Computed values

[HSE06+D3(BJ)] an O vacancy with added H near the interface of amorphous Al2O3 on SnO(001), 1.1 Å into the amorphous Al2O3 from interface 1 (remark: one site in one model; this method missed its lab check): isotropic hyperfine coupling constant A_iso of the 27Al nucleus with the most spin density, charge state 0 = 939.5 MHz